DFT results

formula, symmetry, method, result, observed
EuF2, "Pnma, No. 62", "r²SCAN, from the elastic constants", longitudinal elastic wave velocity of the polycrystalline aggregate 3.98 km/s; polycrystalline shear wave velocity v_s 1.95 km/s; Θ_D (elastic) 265 K, "EuF2 (fluorite, Fm-3m): longitudinal speed of sound = 4.085 km/s (300 K, Hill average, ultrasonic pulse), transverse speed of sound = 2.208 km/s (300 K, Hill average, ultrasonic pulse), Debye temperature = 287.4 K (single crystal, 300 K, from elastic constants, from Hill average velocities)"
Ti3Ir2Au2C2, P-3m1, r2SCAN meta-GGA, E_form -0.56 eV per atom, -
Sr6Ni2AsCl5, "I4/mmm, No. 139", HSE06 hybrid DFT, computed energy band gap 0.48 eV, -
Cu3PO4, "P-3m1, No. 164", r2SCAN meta-GGA, cell volume per atom 11.4 A^3/atom, -